Computed values

Calculations on a freestanding ZrO2 membrane with (101) faces and 5 cation layers, derived from the tetragonal P42/nmc polymorph (Miller indices referred to a 3.6 × 3.6 × 5.2 Å cell, 3 H2O adsorbed per 45 Å² surface cell on each side) with one-shot HSE06 on r²SCAN+rVV10 orbitals and geometries (remark: not checked against measurements) yield an energy with respect to the bulk monoclinic (P21/c) phase and isolated H2O at 0 K of 104.2 meV per cation and a ΔE_bulk of the parent phase relative to the m-phase (P21/c) of 96.6 meV per cation.
With r²SCAN+rVV10, we obtain for the reaction Si-N + HCl → Si-Cl + H-N of one molecule with one Si-N bond in Si40O40N18C10H14 model of amorphous SiOCN with 11 at.% hydrogen (one representative 1.72 Å bond, attacked Si coordinated by 2 O and 2 N, leaving N by 3 Si at 122° and 127° to that bond) (remark: barely checked against measurements; the glass is a bond-switching model; probably about 0.2 eV too low, to judge by coupled cluster on molecules; the attacked bond doesn't fully break) a transition-state energy relative to the gas-phase molecule and pristine glass of 1.40 eV and a ΔE‡ relative to the molecule's lowest minimum beside the bond of 0.90 eV.
Calculations on the reaction Al(CH3CH(CH2)CH3)3* + Co(tmeda)Cl2* → Al(CH3CH(CH2)CH3)3Cl* + Co(tmeda)Cl* on Al/Co-terminated CoAl(110) (tmeda: tetramethylethylenediamine) with harmonic transition-state theory on RPBE//rev-vdW-DF2 (remark: only an estimate, as no saddle converged) yield a log10 kb (s⁻¹ per site, unit coverages) at 300 °C of -5.1.
With PBE0-D3(BJ) on r²SCAN+rVV10 geometries, we obtain for one NH3 molecule in SiO2 (amorphous, densified) (most favorable site in one cell, center to nearest glass atom 2.07 Å before insertion, shortest contact after insertion 1.91 Å for H–O) (remark: not checked against measurements; the glass is a bond-switching model) an incorporation energy E_inc (free-gas reference, negative means bound) of -0.78 eV.